{"formula": "LaYO₃ (110) (Pnma)/Ba₅Ta₄O₁₅ (0001) (P3̄m1) heterojunction", "xc": "r2SCAN+rVV10 with HSE06 band edges", "band offset VBM(LaYO₃) − VBM(Ba₅Ta₄O₁₅) [eV]": 0.97, "band offset CBM(LaYO₃) − CBM(Ba₅Ta₄O₁₅) [eV]": 2.98}